Crystal, Symmetry, Case, Functional, Variation of reflectance R with polarisation at 1550 nm [points]
beta-ReO2, -, "wavelength: 1550, thickness: 10", r²SCAN, 12
Li2H, Pbcn, -, r2SCAN+rVV10, 36
Sr5Zr2Ti2NbN10, P4, "wavelength: 1550, thickness: 10", r2SCAN+rVV10, 49
Na2H, Ibam, -, r2SCAN+rVV10, 64
BaLaZrTiN4, P4mm, -, r2SCAN+rVV10, 7